{"compound": "K2TiF6", "space_group": "P-3m1, No. 164", "method": "r²SCAN+rVV10", "wavenumber of the lowest optical phonon at the Γ point [1/cm]": 71, "highest zone-centre vibrational frequency including the LO shift [1/cm]": 685}
{"compound": "trirutile-type Li2GeF6", "method": "r²SCAN+rVV10", "wavenumber of the lowest optical phonon at the Γ point [1/cm]": 63, "highest zone-centre vibrational frequency including the LO shift [1/cm]": 691}